First-principles data

the RuIr8(110) surface (space group I4/mmm) (17.2 Å film) was studied in DFT (PBEsol), where its work function equals 5.62 eV.